Calculated properties

* monoclinic Ge1 Sb1 Sr4 (C2/c): r2SCAN meta-GGA magnetisation 0.015 T, spin polarisation at Fermi level -64 %
* orthorhombic Ge1 Ni1 Ta1 (Pnma): r2SCAN meta-GGA resistivity times mean free path along worst axis 24.1 ×10⁻¹⁶ Ω m²
* monoclinic Ge1 S3 Sc6 (P21/m): r2SCAN meta-GGA resistivity times mean free path along worst axis 33.5 ×10⁻¹⁶ Ω m²
* orthorhombic La3 Pt3 Si7 (Amm2): r2SCAN meta-GGA nearest neighbours (Pt–Si) 2.41 Å, nearest neighbours (La–Si) 3.19 Å
* τ-MnAl (P4/mmm): r2SCAN meta-GGA unscreened plasma energy of free electrons 4.11 eV, least unscreened plasma energy over polarisations 3.27 eV, lowest plasmon 17.48 eV, plasmonic quality −ε1/ε2 at 633 nm 0.01, sunlight absorbed by an opaque piece 44 %, daylight through a 10 nm film 28 %
* CsNiPuS3 (Cmcm): r²SCAN+rVV10 band centre from the valence band top (filled shells, Pu 5f) -1.42 eV, electrons per atom (filled shells, S 3p) 4.6, band centre from the valence band top (filled shells, S 3p) -3.27 eV
* NbPd12Al3 (P4/mmm): r2SCAN meta-GGA interband ε2 (3 eV) 17, interband ε2 (5 eV) 5.7
* hexagonal Ge6 Ni6 Sc1 (P6/mmm): r2SCAN meta-GGA mean Bader charge (Sc) 1.53 e, mean Bader charge (Ni) -0.17 e, mean Bader charge (Ge) -0.09 e
* HfMn4Zn (F-43m): r2SCAN meta-GGA elastic constant (C11) 140 GPa, elastic constant (C12) 27.2 GPa, elastic constant (C44) 74.4 GPa
* hexagonal Rh1 Ta1 Zn1 (P63/mmc): r2SCAN meta-GGA energy of formation -0.40 eV/atom
* monoclinic Ba1 I1 O6 Pd1 (C2): HSE06 hybrid DFT sizes of the largest moments within atomic spheres (Pd) 0.57 μB, sizes of the largest moments within atomic spheres (O) 0.12 μB
* triclinic C20H20F6O4PS8 (P-1): r²SCAN+rVV10 permittivity at 633 nm (ε1) 3.2, permittivity at 633 nm (ε2) 0.07